formula  space group  case  functional  remark  defect formation energy with E_F halfway between the VBM and CBM [eV]
Rh2O3(II)-type In2O3  -  missing O atom, site 4c at 0 0.96 0.25, in the growth that favours it most  r2SCAN with HSE06 band edges  further charges may be stable  -1.73
S3 Sn1 Zr1  No. 62  F-on-S substitution, site 4c at 0.17 0.25 0.49, in the growth that favours it most  r2SCAN+rVV10 with HSE06 band edges  -  0.50